Computed values

According to r²SCAN+rVV10 + transition-state theory with a kT/h prefactor, an unbroken Si–Si bond near the interface of SiO2 with relaxed Si0.25Ge0.75(001) (0.7 Å into the Si0.25Ge0.75 from interface 2, total charge 0, reaction: Si-Si + NH3 → Si-NH2 + H-Si) (remark: one path at one site in one model; an end point may not be fully relaxed; not checked against measurements) has a log10 k_r (s⁻¹, ZPE-corrected, T = 125 °C) of -12.9 and a log10 k_r (s⁻¹, ZPE-corrected, T = 400 °C) of -2.1.